Calculated properties

formula; symmetry; functional; result
BaAl2Si2; P-3m1; r²SCAN; "sunlight absorbed by an opaque piece 58 %; daylight through a 10 nm film 33 %; width of hyperbolic range 0.00 eV; mean interband ε2 from 800 to 2500 nm 7.5"
orthorhombic KZnPuSe3; Cmcm, no. 63; r2SCAN+rVV10; "hole mass (along c) 0.42 m_e; hole mass (along a) 2.3 m_e"
MnAuCl4; C2/c; r2SCAN+U+rVV10; net magnetic moment 0.00 μB per atom
monoclinic MnSn2F6; C2/c, no. 15; r2SCAN+SOC; "magnetic anisotropy constant 0.031 MJ/m³; magnetic anisotropy energy 0.030 meV per magnetic atom; spin magnetisation 0.37 T"